{"compound": "amorphous InGaZnO4 of low density (4.75 g/cm³)", "system": "O atom (of a hydroxyl; neighbours In at 2.18 Å (which has 5 O), In at 2.26 Å (5 O), In at 2.28 Å (5 O); H at 0.999 Å; 1.0 Å from the defect) at interstitial H (charge +1; as a hydroxyl; nearest metals In at 2.5 Å, In at 2.5 Å, Zn at 2.6 Å, In at 2.7 Å and In at 2.7 Å)", "method": "LAK on r2SCAN geometries", "remark": "such values missed their lab check; a learned potential made the glass", "quadrupole coupling C_Q of ¹⁷O [MHz]": -4.71, "field-gradient asymmetry η": 0.38}
{"compound": "amorphous 1:3:6 indium-gallium-zinc oxide", "system": "O atom (neighbours Ga at 1.80 Å (which has 4 O), Zn at 1.93 Å (4 O), Zn at 1.99 Å (4 O); 3.05 Å from the defect) at interstitial H (charge -1; as H on metal; nearest metals Ga at 1.6 Å, Zn at 2.0 Å, Zn at 2.1 Å, Zn at 3.2 Å and Zn at 3.3 Å)", "method": "HSE06 on r2SCAN geometries", "remark": "such values missed their lab check; a learned potential made the glass; usually not the lowest form at this charge", "quadrupole coupling C_Q of ¹⁷O [MHz]": 4.93, "field-gradient asymmetry η": 0.73}
{"compound": "amorphous 2:2:1 indium-gallium-zinc oxide", "system": "O atom (bonded to 1 In and 2 Zn; 3.67 Å from the defect) at interstitial H (charge +1; as a hydroxyl; nearest metals Ga at 2.4 Å, Ga at 2.4 Å, In at 2.9 Å, In at 3.1 Å and Ga at 3.1 Å)", "method": "HSE06 on r2SCAN geometries", "remark": "such values missed their lab check; a learned potential made the glass", "quadrupole coupling C_Q of ¹⁷O [MHz]": 5.57}
{"compound": "amorphous In-Ga-Zn oxide (In:Ga:Zn = 3:1:2)", "system": "O atom (bonded to 1 In, 2 Ga and 1 Zn at 1.89 to 2.14 Å), defect-free, quenched sample 6", "method": "HSE06 on r2SCAN geometries", "remark": "such values missed their lab check; a learned potential made the glass", "quadrupole coupling C_Q of ¹⁷O [MHz]": -2.18}
{"compound": "amorphous 1:3:2 indium-gallium-zinc oxide", "system": "O atom (bonded to 2 In and 2 Ga; 3.28 Å from the defect) at interstitial H (charge -1; as a hydroxyl; nearest metals Ga at 2.4 Å, Zn at 2.7 Å, Ga at 2.9 Å, In at 3.1 Å and In at 3.2 Å)", "method": "LAK on r2SCAN geometries", "remark": "such values missed their lab check; a learned potential made the glass; metals trap two of the electrons, and in HSE06 such forms are almost never as stable as charge +1; includes a lasting rearrangement of the glass", "quadrupole coupling C_Q of ¹⁷O [MHz]": -1.92}
{"compound": "amorphous 1:1:2 indium-gallium-zinc oxide", "system": "O atom (bonded to 1 In, 1 Ga and 1 Zn at 1.83 to 2.11 Å), melt-quench model no. 5, without defects", "method": "LAK on r2SCAN geometries", "remark": "such values missed their lab check; a learned potential made the glass", "quadrupole coupling C_Q of ¹⁷O [MHz]": 3.99}
{"compound": "amorphous In-Ga-O with In:Ga = 1:2", "system": "O atom (bonded to 3 Ga; 2.60 Å from the defect) at an O vacancy (charge +2; the missing O was bonded to 1 In and 2 Ga; nearest metals Ga at 1.8 Å, Ga at 2.2 Å, In at 2.7 Å, Ga at 3.5 Å and Ga at 3.5 Å)", "method": "LAK on r2SCAN geometries", "remark": "such values missed their lab check; a learned potential made the glass; includes a lasting rearrangement of the glass", "quadrupole coupling C_Q of ¹⁷O [MHz]": 5.96}
{"compound": "amorphous Ga2O3 (a-Ga2O3)", "system": "O atom (neighbours Ga at 1.83 Å (which has 4 O), Ga at 1.93 Å (4 O), Ga at 2.02 Å (5 O); 2.38 Å from the defect) at an O vacancy (charge 0; the missing O was bonded to 4 Ga; nearest metals Ga at 1.4 Å, Ga at 2.0 Å, Ga at 2.1 Å, Ga at 2.2 Å and Ga at 3.4 Å)", "method": "HSE06 on r2SCAN geometries", "remark": "such values missed their lab check; a learned potential made the glass", "quadrupole coupling C_Q of ¹⁷O [MHz]": 6.56, "field-gradient asymmetry η": 0.30}
{"compound": "amorphous 5:1:6 indium-gallium-zinc oxide", "system": "O atom (bonded to 2 In, 1 Ga and 1 Zn at 2.08 to 2.14 Å), melt-quench model no. 4, without defects", "method": "r2SCAN with semicore states", "remark": "such values missed their lab check; a learned potential made the glass", "quadrupole coupling C_Q of ¹⁷O [MHz]": -2.60}
{"compound": "amorphous In-Ga-Zn oxide (In:Ga:Zn = 4:2:3)", "system": "O atom (bonded to 2 In and 1 Zn; 2.96 Å from the defect) at interstitial H (charge +1; as a hydroxyl; nearest metals In at 2.7 Å, Ga at 2.7 Å, In at 2.8 Å, In at 2.8 Å and Ga at 3.2 Å)", "method": "r2SCAN", "remark": "such values missed their lab check; a learned potential made the glass", "quadrupole coupling C_Q of ¹⁷O [MHz]": 5.33, "field-gradient asymmetry η": 0.69}
{"compound": "amorphous 10:1:1 indium-gallium-zinc oxide", "system": "O atom (bonded to 4 In at 2.10 to 2.27 Å), melt-quench model no. 2, without defects", "method": "LAK on r2SCAN geometries", "remark": "such values missed their lab check; a learned potential made the glass", "quadrupole coupling C_Q of ¹⁷O [MHz]": -2.28}
{"compound": "amorphous 3:2:1 indium-gallium-zinc oxide", "system": "O atom (bonded to 2 In, 1 Ga and 1 Zn; 3.28 Å from the defect) at an O vacancy (charge +2; the missing O was bonded to 2 In and 2 Ga; nearest metals In at 2.2 Å, Ga at 2.2 Å, Ga at 2.3 Å, In at 2.4 Å and In at 3.0 Å)", "method": "LAK on r2SCAN geometries", "remark": "such values missed their lab check; a learned potential made the glass; includes a lasting rearrangement of the glass; the sign means little, as η is near 1", "quadrupole coupling C_Q of ¹⁷O [MHz]": -2.21}